Computed values

formula & space group & method & remark & mixing energy relative to CdHgSSe and PbHgSSe in the P3m1 structure [meV per atom] \\
\hline
CdPb$_{2}$Hg$_{3}$S$_{3}$Se$_{3}$ & P31m & PET-OMat-S (machine-learned potential) & doubtful: the cell and its end members may not have kept one structure & 2.321 \\